Calculated properties

We ran DD-PBE0 on a-Sn-Zn-O (Sn:Zn = 1:1) containing an H_i defect (remark: a learned potential made the glass; not checked against measurements; only 5 of 18 sites gave a value; in r2SCAN it would probably ionise first at most sites; a larger cell would probably lower r2SCAN's barrier at some sites) and found that its site-to-site spread (SD) of the lowest single-jump barrier, metal-site H to OH, q = -1 is 0.25 eV.
When Y- and Mo-codoped o-HfO2 (Pca2₁), Y at 12.5% and Mo at 6.25% of the cation sublattice (stress-free, one Hf26Y4Mo2O64 SQS, monodomain, 1 = long axis, 3 = polarization direction with fluorite as the nonpolar reference) is calculated with DFT-PBEsol (remark: not checked against measurements), the 33 component of the piezoelectric strain tensor d is -2.6 pm/V, the 31 component of the piezoelectric strain tensor d is -5.1 pm/V, the 32 component of the piezoelectric strain tensor d is -1.9 pm/V, the 15 component of the piezoelectric strain tensor d is -4.3 pm/V, the 24 component of the piezoelectric strain tensor d is 8.2 pm/V and the effective piezoelectric coefficient d33,f of a clamped film along c is -4.58 pm/V.